First-principles data

Calculations on cubic CuIrSc2 (Fm-3m) (+2.4% (110) biaxial strain) with r²SCAN yield a density of states within about 0.2 eV of the Fermi energy of 0.562 states/eV per atom, an avg. Fermi velocity v_F of 4.988 10⁵ m/s, a strain energy of 11.44 meV per atom and an average in-plane normal stress (+ tensile, − compressive) of 4.521 GPa.
Calculations on cubic barium aluminum tantalate (Fm-3m) with SevenNet-0 (machine-learned potential) yield a softest optical mode frequency at q = 0 (negative if unstable) of 125.8 cm^-1.
Calculations on hexagonal PdYP (P6_3/mmc) (+2% (0001) biaxial strain) with PET-OMat-S (machine-learned potential) yield a strain energy of 11.54 meV per atom and an average in-plane normal stress (+ tensile, − compressive) of 4.912 GPa.
With r²SCAN, we obtain for SnGeSi4 (P3m1) (at 1 GPa) (remark: without LO-TO splitting) an ω_max(Γ) of 486 cm^-1.
Calculations on hexagonal Zr2CSb (P6_3/mmc) with HISS yield a calculated E_g of 0.0 eV.
With PBEsol, we obtain for Ca2RhLiN (P4/mmm) a density of states within about 0.2 eV of the Fermi energy of 0.507 states/eV per atom, a VRH shear modulus G of 39.74 GPa, a Young's modulus (Voigt–Reuss–Hill average) of 100.2 GPa, an elastic modulus C11 of 115.7 GPa, an elastic modulus C12 of 11.60 GPa and an elastic modulus C13 of 39.90 GPa.
Calculations on trigonal In8P7As (P3m1) with PBEsol yield an electron effective mass of 0.04 m_e.
Calculations on Mn2CoSn (F-43m) (-2.4% uniaxial strain along [111]) with MACE-MPA-0 (machine-learned potential) yield a strain energy of 6.625 meV per atom and a uniaxial stress (tension positive) of -6.686 GPa.
With r2SCAN+rVV10, we obtain for CdHg4Se2Te3 (I-4m2) a formation enthalpy of -0.2 eV/atom.
Calculations on tetragonal Ag2MgGeSe4 (I-4) with r²SCAN yield a softest optical mode frequency at q = 0 (negative if unstable) of 20.78 cm^-1.
With PBEsol, we obtain for tetragonal CdFrICl2 (P4/mmm) an atomic volume of 33 Å³ per atom.
Calculations on Fr2AuScBr2Cl4 (I4/mmm) with r2SCAN+SOC yield an electron effective mass of 0.53 m_e.